Computed values

- InTaO4(010) covered by Bi(0001): r2SCAN+rVV10 (remark: this method failed a lab check: a work of adhesion's change between two substrates) ideal work of separation (W_sep) 0.52 J m⁻², W_ad (capped at 2γ_metal) 0.52 J m⁻²
- bcc Ta(110)/rhombohedral ZnSnF6(01-12) stack: r2SCAN+rVV10 shortest interfacial contact distance 2.05 Å, interface dipole -0.81 eV
- cubic AlP(110)/cubic Ge(110) interface: r2SCAN+rVV10 with HSE06 band edges VBO (AlP − Ge) -1.96 eV
- HfO2(001) (Pbca)/SiO2(110) (I-42d) interface: r2SCAN+rVV10 with HSE06 band edges VBO (HfO2 − SiO2) 0.88 eV, CBO (HfO2 − SiO2) -0.93 eV
- tetragonal YSi2(001)/tetragonal TmOI(001) stack: r2SCAN+rVV10 shortest interfacial contact distance 3.91 Å, interface dipole 0.46 eV
- V3Ge on ZnO(0001): r2SCAN meta-GGA interface energy per unit area -0.36 J m⁻²
- interfacial Ge_Si in the C49-TiSi2(021)/Si(110) contact, 1.19×10¹⁴ per cm²: HSE06 hybrid DFT (remark: the contact is strongly strained; an idealized interface; the same calculation in r2SCAN failed its lab check) dopant segregation energy (interface minus Si bulk) -0.15 eV, segregation energy from bulk C49-TiSi2 -0.37 eV, transfer energy of the impurity from bulk Si to bulk C49-TiSi2 0.22 eV
- SrSi on H-terminated diamond(110): r2SCAN with HSE06 band edges (remark: this method failed its lab check) n-type SBH 3.33 eV, p-type SBH 1.97 eV
- tetragonal Ni3P(110)/tetragonal AgAlSe2(101) stack: r2SCAN+rVV10 shortest interfacial contact distance 2.35 Å, interface dipole -0.19 eV
- a-Ga0.7Mg0.3O1.16N0.13/Si interface: r2SCAN meta-GGA (remark: a learned potential made the glass; this method failed its lab check) insulator mass density ρ 4.445 g cm⁻³, ion-clamped dielectric constant of the insulator 3.409
- crystalline Ru3Al–a-HfO2 interface, with 7 O/nm² at the interface: r2SCAN with HSE06 band edges (remark: a learned potential made the glass; doubtful) p-type SBH 3.14 eV
- tetragonal MoSi2(001)/perovskite YScO3(001) stack: r2SCAN+rVV10 shortest interfacial contact distance 1.69 Å, interface dipole 1.78 eV